Relaxed structures from a DFT study of a free-standing (001) film of 6 cation layers cut from monoclinic (P21/c) ZrO2; 2×1 cell, bare, doped with 2 Nd for Zr and 1 O vacancy per 54 Å² cell

They can include metastable forms, forms that only their symmetry keeps from distorting, and reference structures, such as a clean host or a free molecule. Many lattices were held, and may come from another functional. Learned potentials proposed many of the starting structures, and made any amorphous part.

A film (2 Nd, 47 O and 22 Zr atoms), relaxed in r2SCAN+rVV10:
71
Lattice="10.2594 0 0 0 5.2336 0 0 0 29.5" pbc="T T F"
O 9.24 1.448 6.983
O 6.862 4.292 7.038
O 3.999 4.317 7.062
O 1.027 4.069 7.223
Zr 8.052 0.297 8
Zr 5.482 3.337 8.012
Zr 0.086 2.637 8.145
Zr 2.545 4.824 8.28
O 1.65 1.46 8.625
O 6.703 1.706 8.573
O 8.965 3.936 9.148
O 3.881 3.58 9.466
O 3.865 0.906 9.583
O 9.135 1.288 9.653
O 6.338 4.03 9.781
O 1.225 3.784 9.888
Zr 2.615 2.257 10.504
Zr 7.61 2.449 10.468
Zr 4.801 4.945 10.925
Zr 9.982 4.965 10.853
O 1.26 0.987 11.349
O 6.373 1.096 11.309
O 8.406 3.881 11.809
O 3.249 3.824 11.966
O 3.694 1.251 12.188
O 8.803 1.3 12.174
O 5.72 4.089 12.648
O 0.499 4.172 12.705
Zr 7.283 0.185 13.103
Zr 2.132 0.157 13.159
Zr 9.517 2.762 13.526
Zr 4.372 2.782 13.555
O 6.001 1.536 13.947
O 0.909 1.599 13.935
O 7.957 3.893 14.481
O 2.795 3.89 14.573
O 3.27 1.212 14.802
O 8.399 1.206 14.752
O 5.194 3.569 15.358
O 0.003 3.458 15.469
Zr 6.84 2.339 15.728
Zr 1.714 2.333 15.797
Zr 3.92 4.943 16.216
Zr 9.086 4.983 16.169
O 0.538 0.815 16.502
O 5.56 0.942 16.582
O 7.502 3.861 17.129
O 2.353 3.849 17.215
O 7.975 1.323 17.296
O 2.851 1.309 17.432
O 4.756 4.137 18.048
O 9.77 4.38 18.196
Zr 6.408 0.137 18.33
Zr 1.288 0.196 18.442
Zr 8.632 2.778 18.76
Zr 3.44 2.774 18.907
O 0.043 1.703 19.055
O 5.046 1.42 19.311
O 7.539 1.254 19.751
O 1.874 3.902 19.816
O 7.072 3.929 19.803
O 2.383 1.273 20.025
Zr 6.042 2.376 20.787
O 4.333 3.454 20.835
Zr 0.797 2.37 21.049
O 9.158 3.082 20.996
Nd 8.473 0.064 21.439
Nd 2.788 4.922 21.744
O 0.417 0.541 21.797
O 6.568 1.205 22.243
O 1.85 3.113 22.517

A film (2 Nd, 47 O and 22 Zr atoms), relaxed in r2SCAN+rVV10:
71
Lattice="10.2594 0 0 0 5.2336 0 0 0 29.5" pbc="T T F"
O 9.267 1.534 6.988
O 6.889 4.379 7.041
O 4.026 4.406 7.069
O 1.059 4.151 7.226
Zr 8.078 0.385 8.004
Zr 5.51 3.426 8.016
Zr 0.113 2.723 8.149
Zr 2.571 4.909 8.287
O 1.673 1.542 8.635
O 6.728 1.794 8.577
O 8.994 4.025 9.147
O 3.909 3.666 9.472
O 3.888 0.993 9.594
O 9.16 1.376 9.66
O 6.365 4.121 9.784
O 1.254 3.872 9.892
Zr 2.64 2.344 10.513
Zr 7.634 2.538 10.472
Zr 4.828 5.032 10.931
Zr 10.01 5.051 10.854
O 6.399 1.185 11.313
O 1.283 1.078 11.36
O 8.437 3.968 11.804
O 3.278 3.91 11.972
O 3.719 1.337 12.2
O 8.831 1.383 12.186
O 5.749 4.174 12.653
O 0.532 4.252 12.703
Zr 7.31 0.273 13.109
Zr 2.157 0.243 13.17
Zr 9.554 2.845 13.528
Zr 4.399 2.871 13.561
O 6.024 1.622 13.951
O 0.941 1.679 13.953
O 8.001 3.982 14.461
O 2.827 3.98 14.58
O 3.303 1.305 14.82
O 8.424 1.298 14.778
O 5.227 3.668 15.366
O 0.047 3.549 15.467
Zr 6.862 2.431 15.734
Zr 1.756 2.421 15.821
Zr 3.962 5.043 16.226
Zr 9.112 5.05 16.163
O 0.569 0.909 16.519
O 5.579 1.061 16.608
O 7.559 3.918 17.075
O 2.412 3.939 17.226
O 7.972 1.365 17.347
O 2.9 1.403 17.469
O 4.785 4.288 18.093
O 9.835 4.412 18.176
Zr 1.356 0.249 18.422
Zr 6.373 0.337 18.423
Zr 8.665 2.826 18.678
Zr 3.569 2.862 18.986
O 0.071 1.718 19.054
O 5.176 1.654 19.403
O 7.235 4.079 19.642
O 1.856 3.936 19.842
O 7.666 1.356 19.939
O 2.418 1.306 20.069
O 9.235 3.249 20.893
O 4.317 3.704 20.869
Zr 0.81 2.373 20.994
Zr 8.616 5.161 21.085
Nd 6.295 2.808 21.245
O 0.21 0.559 21.732
Nd 2.686 4.937 21.782
O 7.182 4.846 22.299
O 1.861 3.025 22.512

A film (2 Nd, 47 O and 22 Zr atoms), relaxed in r2SCAN+rVV10:
71
Lattice="10.2594 0 0 0 5.2336 0 0 0 29.5" pbc="T T F"
O 9.256 1.468 6.981
O 6.885 4.316 7.028
O 4.023 4.352 7.06
O 1.06 4.076 7.208
Zr 8.064 0.324 7.998
Zr 5.502 3.366 8.005
Zr 0.103 2.661 8.139
Zr 2.562 4.844 8.278
O 1.651 1.469 8.64
O 6.712 1.732 8.573
O 8.99 3.968 9.134
O 3.902 3.597 9.462
O 3.869 0.926 9.594
O 9.143 1.32 9.654
O 6.36 4.067 9.769
O 1.254 3.818 9.872
Zr 2.627 2.281 10.511
Zr 7.618 2.475 10.468
Zr 10.004 4.987 10.838
Zr 4.819 4.966 10.922
O 6.381 1.128 11.315
O 1.258 1.035 11.373
O 8.436 3.903 11.791
O 3.279 3.842 11.96
O 3.7 1.266 12.203
O 8.816 1.311 12.183
O 0.556 4.143 12.641
O 5.753 4.097 12.633
Zr 7.299 0.209 13.107
Zr 2.14 0.171 13.165
Zr 9.554 2.786 13.506
Zr 4.398 2.807 13.553
O 6.003 1.54 13.959
O 0.891 1.554 13.998
O 8.003 3.911 14.445
O 2.838 3.917 14.564
O 8.409 1.239 14.786
O 3.276 1.251 14.824
O 0.115 3.599 15.349
O 5.238 3.623 15.347
Zr 6.857 2.363 15.737
Zr 1.738 2.373 15.815
Zr 3.968 4.988 16.212
Zr 9.107 4.968 16.153
O 0.454 0.997 16.635
O 5.55 1.035 16.627
O 7.583 3.834 17.054
O 2.419 3.902 17.207
O 7.945 1.275 17.381
O 2.862 1.355 17.466
O 9.958 4.149 18.022
O 4.79 4.236 18.075
Zr 1.333 0.195 18.416
Zr 6.33 0.328 18.455
Zr 8.671 2.75 18.686
Zr 3.553 2.838 18.976
O 10.122 1.346 19.291
O 5.117 1.622 19.421
O 7.292 4.086 19.6
O 1.836 3.889 19.841
O 7.578 1.387 19.995
O 2.374 1.276 20.05
O 9.329 3.308 20.799
O 4.32 3.744 20.831
Zr 0.823 2.324 21.034
Zr 8.695 5.215 21.043
Nd 6.304 2.882 21.249
Nd 2.674 4.916 21.788
O 0.224 0.565 21.893
O 7.269 4.815 22.262
O 1.918 2.979 22.519

A film (2 Nd, 47 O and 22 Zr atoms), relaxed in r2SCAN+rVV10:
71
Lattice="10.2594 0 0 0 5.2336 0 0 0 29.5" pbc="T T F"
O 9.195 1.596 7.011
O 6.85 4.458 7.021
O 3.983 4.496 7.055
O 1.026 4.182 7.202
Zr 7.996 0.46 8.033
Zr 5.462 3.514 7.998
Zr 0.047 2.796 8.152
Zr 2.515 4.972 8.273
O 6.65 1.88 8.607
O 1.573 1.58 8.669
O 8.954 4.116 9.146
O 3.865 3.72 9.453
O 3.815 1.053 9.579
O 9.075 1.469 9.69
O 6.333 4.248 9.745
O 1.22 3.958 9.864
Zr 2.579 2.408 10.504
Zr 7.556 2.626 10.497
Zr 9.969 5.125 10.842
Zr 4.776 5.101 10.912
O 1.203 1.186 11.409
O 6.309 1.293 11.36
O 8.407 4.051 11.804
O 3.256 3.971 11.945
O 3.655 1.383 12.181
O 8.75 1.456 12.216
O 0.548 4.228 12.599
O 5.757 4.178 12.576
Zr 7.243 0.349 13.128
Zr 2.105 0.28 13.157
Zr 4.395 2.913 13.527
Zr 9.497 2.949 13.522
O 0.776 1.605 14.061
O 5.916 1.577 14.069
O 2.851 4.014 14.524
O 7.985 4.091 14.465
O 3.231 1.36 14.766
O 8.343 1.446 14.816
O 5.277 3.78 15.267
O 0.15 3.855 15.278
Zr 1.683 2.495 15.741
Zr 6.791 2.46 15.852
Zr 9.047 5.156 16.135
Zr 4.009 5.095 16.179
O 5.451 1.22 16.819
O 0.254 1.454 16.851
O 2.413 3.971 17.116
O 7.57 3.977 17.086
O 2.783 1.334 17.298
O 7.867 1.298 17.393
O 4.915 4.178 17.918
O 9.973 4.457 17.892
Zr 1.367 0.202 18.224
Zr 6.504 0.114 18.435
Nd 9.098 2.652 18.892
Nd 3.542 2.792 18.953
O 4.991 1.065 19.735
O 0.866 1.603 19.726
O 7.116 3.836 19.86
O 2.479 4.727 19.894
O 7.67 1.14 20.09
O 9.852 4.171 20.718
Zr 6.335 2.346 21.197
O 4.483 3.255 21.197
Zr 4.176 5.205 21.337
Zr 0.867 0.393 21.379
Zr 8.115 4.912 21.603
O 6.001 0.539 22.131
O 2.617 0.538 22.361
O 9.534 0.856 22.408
O 7.441 3.278 22.489

A film (2 Nd, 47 O and 22 Zr atoms), relaxed in r2SCAN+rVV10:
71
Lattice="10.2594 0 0 0 5.2336 0 0 0 29.3" pbc="T T F"
O 8.536 1.205 6.984
O 0.479 3.857 6.979
O 3.447 3.837 7.212
O 6.23 3.975 7.271
Zr 9.786 2.411 7.945
Zr 7.416 0.024 8.124
Zr 1.906 4.677 8.076
Zr 4.83 3.122 8.442
O 1.175 1.33 8.453
O 6.189 1.464 8.979
O 8.531 3.712 9.098
O 3.624 1.484 9.309
O 0.758 3.687 9.53
O 8.789 1.087 9.577
O 3.325 4.08 9.801
O 6.036 4.098 9.917
Zr 2.061 2.316 10.398
Zr 4.744 0.321 10.624
Zr 7.508 2.38 10.566
Zr 9.721 4.865 10.794
O 1.045 0.797 11.174
O 6.023 1.556 11.627
O 8.28 3.805 11.822
O 3.36 1.769 11.969
O 8.751 1.232 12.114
O 0.675 3.561 12.116
O 4.665 4.469 12.398
Nd 2.127 5.196 13.176
Nd 7.027 5.213 13.361
Zr 9.636 2.599 13.469
Zr 4.526 2.689 13.485
O 0.894 1.523 14.186
O 6.159 1.882 14.157
O 3.224 3.755 14.63
O 8.412 3.793 14.567
O 3.471 1.24 14.763
O 8.51 1.245 14.926
O 0.621 3.961 15.046
O 5.735 4.105 15.065
Zr 1.965 2.462 15.786
Zr 7.111 2.562 15.898
Zr 9.484 5.058 16.103
Zr 4.311 5.094 16.153
O 5.8 1.209 16.747
O 0.566 1.287 16.844
O 2.751 4.005 17.14
O 7.915 4.114 17.06
O 3.117 1.415 17.35
O 8.189 1.466 17.55
O 5.273 4.107 17.807
O 0.138 4.06 17.868
Zr 6.735 0.244 18.448
Zr 1.647 0.261 18.4
Zr 9.211 2.725 18.82
Zr 3.853 2.959 18.789
O 5.187 1.394 19.438
O 0.079 1.054 19.619
O 7.671 3.871 19.586
O 2.639 4.325 19.723
O 2.555 1.662 19.856
O 7.718 1.21 20.181
O 4.912 3.822 20.569
O 10.093 3.471 20.695
Zr 3.933 0.401 21.017
Zr 6.402 2.57 21.135
Zr 8.725 4.897 21.255
Zr 0.975 1.818 21.35
O 5.385 1.228 22.106
O 2.46 0.839 22.255
O 9.834 0.891 22.321
O 7.516 3.765 22.271

A film (2 Nd, 47 O and 22 Zr atoms), relaxed in r2SCAN+rVV10:
71
Lattice="10.2594 0 0 0 5.2336 0 0 0 29.5" pbc="T T F"
O 6.695 4.184 7.012
O 3.758 4.263 7.071
O 8.864 1.283 7.232
O 0.884 3.611 7.342
Zr 5.259 3.267 7.944
Zr 7.621 0.157 8.26
Zr 9.982 2.43 8.363
Zr 2.306 4.574 8.356
O 6.303 1.645 8.715
O 0.99 0.935 8.986
O 8.748 3.867 9.356
O 3.701 3.367 9.477
O 3.472 0.702 9.646
O 6.128 4.14 9.613
O 8.688 1.225 9.908
O 1.121 3.609 9.995
Zr 10.089 5.116 10.603
Zr 2.511 2.137 10.74
Zr 7.11 2.456 10.672
Zr 4.582 4.836 10.962
O 6.126 0.915 11.349
O 0.975 1.193 11.621
O 3.158 3.685 12.06
O 5.831 3.578 12.216
O 3.669 1.137 12.268
O 8.266 2.094 12.364
O 9.74 4.431 12.493
Nd 7.225 0.098 13.326
Nd 1.836 5.197 13.503
Zr 4.45 2.649 13.633
Zr 9.529 2.787 13.778
O 0.992 1.945 14.213
O 5.945 1.565 14.362
O 3.213 3.817 14.785
O 8.259 3.911 14.86
O 3.31 1.268 15.001
O 8.512 1.348 15.071
O 5.657 3.985 15.157
O 0.514 4.15 15.286
Zr 6.979 2.549 16.005
Zr 1.919 2.579 16.003
Zr 4.291 5.128 16.244
Zr 9.309 5.106 16.405
O 0.511 1.335 16.938
O 5.734 1.218 16.955
O 7.828 3.972 17.339
O 2.692 4.138 17.283
O 3.044 1.542 17.554
O 8.143 1.362 17.729
O 5.191 4.137 17.955
O 0.049 4.122 18.073
Zr 1.572 0.368 18.553
Zr 6.599 0.273 18.674
Zr 9.048 2.795 18.981
Zr 3.759 3.041 18.962
O 5.088 1.458 19.627
O 10.251 1.154 19.751
O 7.532 3.93 19.818
O 2.535 4.406 19.877
O 2.464 1.741 20.044
O 7.612 1.278 20.374
O 4.815 3.902 20.743
O 9.954 3.54 20.864
Zr 3.807 0.471 21.203
Zr 6.285 2.633 21.336
Zr 0.855 1.894 21.498
Zr 8.598 4.951 21.462
O 5.253 1.298 22.301
O 2.323 0.893 22.425
O 9.721 0.967 22.482
O 7.394 3.823 22.488

A film (2 Nd, 47 O and 22 Zr atoms), relaxed in r2SCAN+rVV10:
71
Lattice="10.2594 0 0 0 5.2336 0 0 0 29.4" pbc="T T F"
O 6.287 4.773 6.987
O 8.543 1.874 7.108
O 3.444 5.134 7.144
O 0.506 4.419 7.171
Zr 4.829 3.915 7.929
Zr 7.307 0.782 8.141
Zr 9.685 3.127 8.141
Zr 1.887 0.078 8.332
O 5.945 2.245 8.637
O 0.913 1.873 8.71
O 8.307 4.38 9.169
O 3.214 3.928 9.408
O 5.727 4.706 9.628
O 0.582 4.266 9.764
O 8.314 1.688 9.856
O 2.949 1.197 10.051
Zr 6.805 3.009 10.51
Zr 1.76 2.769 10.601
Zr 9.35 0.079 10.896
Zr 4.212 0.005 11.003
O 5.493 1.7 11.443
O 0.505 1.484 11.528
O 8.215 3.796 11.835
O 3.121 3.633 11.988
O 5.701 4.13 12.194
O 0.554 4.171 12.317
O 8.235 1.019 12.414
O 3.473 0.835 12.906
Zr 4.624 2.576 13.209
Nd 9.706 2.42 13.44
Zr 1.931 4.838 13.547
Zr 7.143 4.989 13.476
O 5.8 1.138 14.306
O 1.321 1.291 14.556
O 3.138 3.452 14.59
O 5.789 3.6 14.699
O 8.277 3.813 14.671
O 8.424 1.073 15.134
O 0.622 3.962 15.116
Zr 6.978 2.361 15.874
Nd 4.505 5.041 15.954
Zr 1.703 2.562 16.18
Zr 9.362 4.836 16.307
O 6.151 0.937 17.015
O 0.516 1.129 17.143
O 8.358 3.22 17.107
O 2.947 3.906 17.242
O 3.147 1.355 17.269
O 5.601 3.63 17.549
O 0.493 3.666 17.782
O 8.481 0.568 17.948
Zr 1.855 0.015 18.447
Zr 9.447 2.258 18.738
Zr 4.067 2.765 18.731
Zr 6.732 5.043 18.716
O 5.326 1.221 19.476
O 7.938 3.444 19.577
O 0.279 0.546 19.782
O 2.92 4.091 19.769
O 2.749 1.448 19.861
O 5.394 3.851 20.276
O 7.777 0.786 20.414
O 0.065 3.056 20.596
Zr 4.116 0.225 21.024
Zr 6.631 2.356 21.126
Zr 9.015 4.548 21.223
Zr 1.13 1.461 21.42
O 5.37 1.271 22.146
O 2.622 0.464 22.267
O 7.772 3.463 22.278
O 10.018 0.526 22.413
